Simulation summary

Zr<sub>4</sub>Se<sub>3</sub>Te<sub>5</sub> (space group Pm) by HSE06+D3(BJ) (remark: doubtful: it includes the strain energy of another functional's geometry) => formation energy -1.21 eV per atom
two-layer pseudowollastonite (CaSiO<sub>3</sub>) by r²SCANh => calculated widest gap near the Fermi level 6.298 eV, calculated gap between filled and empty levels 6.298 eV
Ga<sub>2</sub>In<sub>3</sub>Te<sub>5</sub>(100) surface (space group I4/mmm), thickness t = 8.6 Å by DFT-PBEsol => work function 4.53 eV
Cu<sub>4</sub>Ni<sub>4</sub>Pt (space group I4/mmm) by PBEsol+SOC => calculated band gap 0.00 eV
Pd<sub>4</sub>Sr<sub>2</sub>GeAs<sub>3</sub> (space group C222) by r²SCAN+rVV10 => density of states within about 0.4 eV of the Fermi level 0.487 states/eV per atom
WCrB (space group Immm), (100) surface, 9.1 Å film by HISS => work function 4.37 eV
Rh3Al4 (space group R-3m), (0001) surface, 13.4 Å film by HSE12+SOC => work function 4.43 eV
Sn3SiO8 (space group P3m1) by HSE12s => calculated band gap 4.29 eV
Cr<sub>3</sub>Nb<sub>2</sub>C<sub>2</sub> (space group C2/m) by DFT-PBEsol => bulk modulus 294 GPa
GaNi<sub>8</sub>Pt<sub>2</sub> (space group C2/m) by DFT-r2SCAN => lattice constant a 12.95 Å, lattice constant b 3.621 Å, lattice constant c 5.717 Å, density 11.98 g/cm³, mean distance to the nearest neighbour 2.479 Å, β of the conventional cell 106.0 °
Rb<sub>4</sub>SSe(11-20) surface (space group R-3m), thickness t = 11.0 Å by PBEsol+D3(BJ) => electron affinity 1.71 eV
SnGa<sub>2</sub>MgAs<sub>4</sub> (space group I-42m), substitutional Ge impurity at the Ga site (Ge<sub>Ga</sub>), 1/8 substitution by r²SCAN+D3(BJ) (remark: doubtful: it includes the strain energy of another functional's geometry) => substitution energy 1.42 eV
ZnKSb(11-20) surface (space group P-6m2), thickness t = 4.5 Å by DFT-HSE06 => calculated band gap 1.47 eV
Au<sub>3</sub>Sr(11-20) surface (space group R-3m), thickness t = 4.7 Å by AM05 => density of states within about 0.2 eV of the Fermi level 0.377 states/eV per atom
GaIn<sub>5</sub>P<sub>4</sub>As<sub>2</sub> (space group P-4m2), substitutional Sb impurity at the P site (Sb<sub>P</sub>) (next to 4 In), 1/8 substitution by PBEsol+D3(BJ) => calculated gap between filled and empty levels 0.034 eV
CuClI(100) surface (space group P-1), thickness t = 12.0 Å by DFT-r2SCAN => work function 6.31 eV
Pt<sub>3</sub>TeSe<sub>5</sub> (space group R3) by rVV10 => formation energy -0.35 eV per atom
Cd<sub>3</sub>Mg<sub>5</sub>S<sub>8</sub> (space group P-4), neutral Mg interstitial (Mg<sub>i</sub>), 32-atom host supercell, chemical potentials taken from the elemental phases by DFT-PBEsol => formation energy 1.79 eV
WO<sub>3</sub> (space group Pm-3m), substitutional Cu impurity at the W site (Cu<sub>W</sub>), 1/8 substitution by MS-B86bl => net spin moment of the cell 2.926 μB, largest spin moment on one atom 0.441 μB
GaFeMnCr (space group F-43m), substitutional Cu impurity at the Mn site (Cu<sub>Mn</sub>), 1/8 substitution by DFT-r2SCAN => density of states within about 0.4 eV of the Fermi level 0.754 states/eV per atom
Pt<sub>3</sub>Ti<sub>2</sub>(010) surface (space group Cmcm), thickness t = 9.5 Å by MACE-MPA-0 (machine-learned potential) => surface energy 1.46 J/m²
Co<sub>4</sub>Hf<sub>3</sub>Si<sub>4</sub> (space group Immm) by DFT-r2SCAN => lattice constant a 3.733 Å, lattice constant b 6.404 Å, lattice constant c 12.52 Å, density 9.803 g/cm³, mean distance to the nearest neighbour 2.414 Å, mean distance from Hf to its 6 nearest neighbours 2.722 Å
WTe<sub>2</sub> (space group P-6m2), sheet, layer count 2 by DFT-r2SCAN => electron affinity 3.67 eV
Al<sub>4</sub>Zn<sub>4</sub>Mg<sub>5</sub> (space group P-1), neutral Zn-on-Mg antisite (Zn<sub>Mg</sub>) (4-fold site), cell size N<sub>atoms</sub> = 26 by SOGGA => density of states within about 0.4 eV of the Fermi level 0.391 states/eV per atom